Compound & Symmetry & Method & Result \\
\hline
type III GdKP4O12 & - & r²SCAN & average QTAIM charge of K 0.89 e; average QTAIM charge of Gd 2.37 e; average QTAIM charge of P 3.88 e; average QTAIM charge of O -1.57 e \\
trigonal V2ZnO6 & P-31m, #162 & r²SCAN & zinc electric field gradient (Vzz) -0.145 ×10²¹ V/m²; η of the EFG at Zn 0.00; magnitude of CQ(Zn) 0.429 MHz; position of the highest-frequency peak in the zinc NQR spectrum 0.129 MHz; vanadium electric field gradient (Vzz) 0.39 ×10²¹ V/m²; η of the EFG at V 0.00 \\
orthorhombic ordered Ba1.5Ca0.5Sb & Immm, #71 & r2SCAN+rVV10 & 5p-projected electron count per Ba site in the occupied bands 6.0; occupied Ba 5p band center relative to the Fermi level -14.56 eV; 5s-projected electron count per Sb site in the occupied bands 1.8; occupied Sb 5s band center relative to the Fermi level -9.06 eV; 5p-projected electron count per Sb site in the occupied bands 5.0; occupied Sb 5p band center relative to the Fermi level -2.28 eV \\
rhombohedral Ni2MgBiO6 & R3, #146 & r2SCAN+U & elastic shear modulus 63.8 GPa; Young modulus 169 GPa; lateral contraction ratio ν 0.33; calculated density 6.90 g/cm^3; bulk modulus under hydrostatic loading 161 GPa; universal anisotropy 0.07 \\
SrIn2Sn3 & C2/c & r²SCAN & interband contribution to ε2 at 0.5 eV 138; interband contribution to ε2 at 0.75 eV 92; interband contribution to ε2 at 1 eV 59; interband contribution to ε2 at 1.25 eV 46; interband contribution to ε2 at 1.5 eV 36; interband contribution to ε2 at 2 eV 25 \\
rhombohedral WTa2Ba4O12 & R3m, #160 & r²SCAN & elastic modulus c11 242 GPa; elastic modulus c12 79.1 GPa; elastic modulus c13 67.6 GPa; elastic modulus c33 184 GPa; elastic modulus c44 52.1 GPa; elastic modulus c14 15.5 GPa \\
monoclinic PdNi8Fe2 & C2/m, #12 & r²SCAN & iron electric field gradient (Vzz) -0.15 ×10²¹ V/m²; η of the EFG at Fe 0.02; palladium electric field gradient (Vzz) -0.72 ×10²¹ V/m²; η of the EFG at Pd 0.21; magnitude of CQ(Pd) 11.4 MHz; position of the highest-frequency peak in the palladium NQR spectrum 3.40 MHz \\
AcRuOsSi2 & I-4m2 & r²SCAN & 5d-projected electron count per Os site in the occupied bands 7.2; occupied Os 5d band center relative to the Fermi level -2.64 eV; 3p-projected electron count per Si site in the occupied bands 2.7; occupied Si 3p band center relative to the Fermi level -3.53 eV \\